First-principles data

Calculations on a neutral S atom on As's site in clean (111)B surface of GaAs with 2×2 reconstruction (1.66 nm² surface cell) with rev-vdW-DF2//r²SCAN+rVV10 (remark: r2SCAN+rVV10 missed its lab check; includes a rearrangement of the surface) yield a segregation energy from the fifth atomic layer to an adatom's place (negative if favourable) of 0.37 eV and a segregation energy from the fifth atomic layer to the top atomic layer (a site that bears an adatom) (negative if favourable) of -0.23 eV. Calculations on a neutral Zn atom on In's site in In-adatom-stabilized clean InN(0001)-(2×2) surface (1.30 nm² surface cell) with rev-vdW-DF2//r²SCAN+rVV10 (remark: r2SCAN+rVV10 missed its lab check; the polar slab has an unscreened field; the reference's carrier lies at the surface, so it depends on that one's depth) yield a segregation energy from the fifth atomic layer to an adatom's place (negative if favourable) of -0.16 eV. Calculations on a neutral B atom on In's site in In-adatom-stabilized clean InN(0001)-(2×2) surface (1.30 nm² surface cell) with r²SCAN+rVV10 (remark: this method missed its lab check; includes a rearrangement of the surface) yield a segregation energy from the fifth atomic layer to an adatom's place (negative if favourable) of 0.32 eV and a segregation energy from the fifth atomic layer to the top atomic layer (a site that bears an adatom) (negative if favourable) of -1.47 eV.